Simulation summary

VW$_3$N$_4$ [#44], (100) face, 5.7 Å film by DFT (r2SCAN) -> electron work function 4.67 eV